DFT results

Crystal & Space group & Case & Functional & Result \\
\hline
LiZr3 & I4/mmm, no. 139 & - & optB88-vdW & density of electronic states g(E) within roughly 0.4 eV on either side of the Fermi level 1.044 states/eV per atom \\
Sc5Ru4In(101) surface & P4/mmm, no. 123 & film thickness 9.4 Å & HSE06 & work function Φ 3.59 eV \\